Calculated properties

DFT (PBEsol) run on monoclinic Mg2Ni10As3P (space group C2, No. 5) finished: DOS within ~0.4 eV of EF = 0.608 states/eV per atom